Within RPBE, the Ir vacancy on Ir/Si-terminated MnP-type IrSi(010) (ideal cut) (remark: the same calculation in r2SCAN missed its lab check on pure metals' adatoms; the perfect crystal would probably distort at 0 K; a lower path may exist; this ideal face wouldn't be stable in equilibrium; the crystal distorts easily, so it may depend on the cell; may not be converged with the cell's size) is found to have a sum of formation and migration energies for diffusion along [100], stoichiometric composition at 300 °C of 1.68 eV and an effective diffusion barrier across [100], formation energy plus migration barrier, stoichiometric crystal at 300 °C of 3.03 eV.
Within r²SCAN, the Si vacancy on Ni/Si-terminated fluorite NiSi2(110) (ideal bulk termination) (remark: this method missed its lab check on pure metals' adatoms; which defect holds an off-stoichiometry is unsure; this ideal face wouldn't be stable in equilibrium) is found to have a sum of formation and migration energies for diffusion along [-110], stoichiometric composition at 300 °C of 2.43 eV and an effective diffusion barrier across [-110], formation energy plus migration barrier, stoichiometric crystal at 300 °C of 2.59 eV.
Interstitial Si in Ru2Si in Pnma was studied in PBEsol (remark: the same calculation in r2SCAN missed its lab check on diffusion in compounds; a lower path may exist), where its defect formation energy plus migration barrier along the c axis, stoichiometric crystal at 300 °C equals 4.03 eV.
Si vacancy in HfSi2 in Cmcm was studied in RPBE (remark: the same calculation in r2SCAN missed its lab check on diffusion in compounds), where its defect formation energy plus migration barrier along the c axis, stoichiometric crystal at 300 °C equals 0.89 eV.
Ir on Al's site paired with one Al vacancy in IrAl in Pm-3m was studied in PBEsol (remark: the same calculation in r2SCAN missed its lab check on diffusion in compounds; pairs of vacancies form at almost no cost in this crystal), where its E_a of diffusion including the defect formation energy, stoichiometric compound at 300 °C equals 4.74 eV.
Si vacancy in TiSi2 in Cmcm was studied in r²SCAN (remark: this method missed its lab check on diffusion in compounds), where its defect formation energy plus migration barrier along the c axis, stoichiometric crystal at 300 °C equals 1.18 eV.